Calculated properties

In2 Po5 in C2/m by DFT-LDA → lowest zone-centre optic mode frequency (negative when imaginary) 26.46 cm-1
Cs₂MnSnTe₄ (cesium manganese tin telluride) in Fddd, (001) slab, film thickness 6.3 Å by HISS → CBM depth below vacuum 2.86 eV
Li1 S1 Sb1 in P2₁/m, sulfur-site bismuth (BiS), 1 out of 8 by r2SCAN+D3(BJ)-ATM → total spin moment ms of the cell 0.977 μB, maximum local spin moment 0.306 μB
Zr₂TiC₂ (zirconium titanium carbide) in C2/m, (010) slab, film thickness 7.0 Å by r²SCAN → DOS near EF (about ±0.2 eV) 0.512 states/eV per atom
(010) Bi2 Cl2 Mg1 Mn1 S4 surface in C2/m, film thickness 5.7 Å by HSE (remark: not the ground state) → VBM depth below vacuum 5.84 eV
Co₆Al₅CdSi₃ (cobalt aluminum cadmium silicide) in P31m, dopants far apart by BLYP → DOS near EF (about ±0.4 eV) 0.614 states/eV per atom
As2 Ga3 In1 N2 in Cmm2, nitrogen-site carbon (CN), 1 out of 8 by DFT-LDA → DOS near EF (about ±0.4 eV) 0.157 states/eV per atom
NiAs-type SnCu by GGA-PBEsol → DOS near EF (about ±0.4 eV) 0.334 states/eV per atom
ordered Hf₀.₅Ti₀.₅V₅ in C2/m by r²SCAN → E_form 0.09 eV per atom
(10-11) Br3 Ge1 In1 surface in R-3, film thickness 12.2 Å by GGA-PBEsol → VBM depth below vacuum 5.24 eV
chalcopyrite AgAlSe2 in I-42d, Zn substituting for Ag, 1 in 10 by r2SCAN+rVV10 → energy of substitution 0.88 eV
Ga3 N2 P1 in R3, neutral interstitial oxygen (Oᵢ), 24-atom cell, chemical potentials of the pure elements by DFT-LDA (remark: doubtful: it includes the strain energy of another functional's geometry) → defect formation energy -1.07 eV
Hf₂ZrMo₃N₆ (hafnium zirconium molybdenum nitride) in P-62m, (10-10) slab, film thickness 8.8 Å by vdW-DF-C09 → DOS near EF (about ±0.2 eV) 0.459 states/eV per atom
RhNi4 in I4/mmm, (110) surface, 3.6 Å film by HSE → theoretical E_gap 0.00 eV
Ti₅Ru₄Al intermetallic in P4/mmm, neutral interstitial hydrogen (Hᵢ), 40-atom cell, chemical potentials of the pure elements by SG4 (remark: doubtful: it includes the strain energy of another functional's geometry) → defect formation energy 0.22 eV
CaLaPd₄Ge₂ (calcium lanthanum palladium germanide) in P-6m2 by vdW-DF3-opt1 → DOS near EF (about ±0.2 eV) 0.581 states/eV per atom
ordered Rb₀.₅K₀.₅Au in Amm2 by r²SCAN → atomic volume 34.3 Å³/atom
Zr3TiN4 in P-1, neutral Ti vacancy, 32-atom cell by r²SCAN → average nearest-neighbor outward relaxation at the defect site 0.140 Å, largest displacement of a host atom 0.149 Å
Cd6 Mg4 S1 Se3 Te6 in C2 by r²SCAN → average electron effective mass 0.17 m₀
ZrNbN (zirconium niobium nitride) in P4/nmm, (100) slab, film thickness 6.6 Å by GGA-PBEsol → DOS near EF (about ±0.2 eV) 0.734 states/eV per atom
La₆CuSe₅ (lanthanum copper selenide) in C2/m, neutral lanthanum-site vacancy (VLa) (site 2 of 2), 36-atom cell, chemical potentials of the pure elements by WC (remark: doubtful: it includes the strain energy of another functional's geometry) → defect formation energy 3.03 eV
Ca4Mg in P-421c by SevenNet-l3i5 (machine-learned potential) → E_form 0.03 eV per atom
Sr2TeBr2 in R-3m by r2SCAN+D3(BJ) → atomic volume 37.0 Å³/atom
Cu1 Ge1 Hf1 Si1 in P4/nmm, neutral hafnium interstitial (Hfᵢ), 32-atom cell, chemical potentials of the pure elements by HSE (remark: doubtful: it includes the strain energy of another functional's geometry) → defect formation energy 3.22 eV